Calculated properties

Task: estimate the HSEsol result for a free-standing 2D crystal of Sn2PbGeSe4 (remark: doubtful: it includes the strain energy of another functional's geometry).
Answer: energy of mixing from SnGeSe2 and SnPbSe2 as such sheets -0.732 meV/atom